r²SCAN+D3(BJ)-ATM predicts that ZnBeSe2 in I-42d has a formation energy of -0.88 eV per atom.